Simulation summary

* N_O in low-density a-InGaZnO<sub>4</sub> (5.24 g/cm³), O site, pre-defect bonds 1.86/1.89 Å to Zn and 2.05 Å to In, E<sub>F</sub> = E<sub>C</sub>, vs. ½N<sub>2</sub> and ½O<sub>2</sub>: DD-PBE0 (remark: a learned potential made the glass; not checked against measurements, and a related check on crystals missed; a single hole may be bound too weakly; one site in one model) formation energy (charge 0) 4.35 eV
* initially clean monoclinic HfO<sub>2</sub>(-111) with 10.7 HF per nm² adsorbed, removal of one surface atom as H2O(g), periodic surface cell, 1.31 nm² in area: rev-vdW-DF2//r2SCAN+rVV10 (remark: not checked against measurements; a rebuilt layer, which a real surface needn't reach; an upper bound) removal energy (at the easiest site found, with any ligands taken from the surface) 0.91 eV
* initially bare Ir(111), after adsorbing 7.9 S per nm², reaction H2S(g) → S(surface) + H2(g), 0.76 nm² cell: r2SCAN+rVV10 (remark: this method missed its lab check) mean reaction energy (from zero up to this coverage) -1.78 eV
* C at the Σ19 (116)[1-10] symmetric tilt grain boundary in bcc Mo, interstitial, 3.27 solute atoms per nm²: PBEsol + Landauer transport (remark: the same calculation in r2SCAN missed its lab check on pure metals' clean boundaries; may not be converged) specific resistance added to the clean boundary's 0.023 fΩ m², specific resistance 0.843 fΩ m², mean electron reflection probability 51.8 %, Landauer conductance per area 0.6142 ×10¹⁵ S/m²
* the gas-phase reaction TaO(OiPr)3 → TaO(OiPr)2 + OiPr: a collision-limit estimate on PBE0-D3(BJ) (remark: not checked against measurements) log10 of an upper bound on the high-pressure rate constant in s⁻¹ (200 °C) -31.2, log10 of an upper bound on the high-pressure rate constant in s⁻¹ (300 °C) -22.0, log10 of an upper bound on the high-pressure rate constant in s⁻¹ (400 °C) -15.6
* reaction 3/4 Mo3Si(s) + MoI4(g) → 1/4 Mo5Si3(s) + 2 MoI2(s): r2SCAN+rVV10//rev-vdW-DF2 (remark: this method missed its lab check, putting depositions too far uphill) electronic reaction energy -2.49 eV, reaction free energy with each gas at 1 bar (200 °C) -1.30 eV, reaction free energy with each gas at 1 bar (300 °C) -1.07 eV, reaction free energy with each gas at 1 bar (400 °C) -0.84 eV
* w-aluminium nitride, Ti substituting for Al, neutral charge state, 1 unpaired electron, defect concentration 1 × 10²⁰ cm⁻³: r2SCAN + T-matrix and Boltzmann transport (remark: this method missed its lab check; leaves out scattering by the defect's spin or reorientation) mean phonon-defect scattering rate from the force-constant change alone (2 THz) 0.63 ns⁻¹, mean phonon-defect scattering rate from the force-constant change alone (3 THz) 4.0 ns⁻¹, mean phonon-defect scattering rate from the force-constant change alone (4 THz) 22 ns⁻¹, mean phonon-defect scattering rate from the force-constant change alone (6 THz) 140 ns⁻¹, mean phonon-defect scattering rate from the force-constant change alone (8 THz) 69 ns⁻¹, mean phonon-defect scattering rate from the force-constant change alone (12 THz) 42 ns⁻¹
* the second transition state in the aqueous cleavage of the Si-O bond of Si(OH)3-OH by F⁻ with NH4⁺, 3 further explicit waters, etchant at 1 mol/L, its parts already together, associative path; at this point: Si-O breaks and H transfer: ωB97M-V/SMD//B3LYP-D4 Si-O Wiberg bond order (bond to the leaving group) 0.17, intrinsic atomic orbital charge on the central Si 1.96 e, intrinsic atomic orbital charge on the leaving O -0.75 e